{"compound": "KCuC2", "space_group": "P4/mmm", "method": "HSE06", "mean electron effective mass [m_e]": 0.57}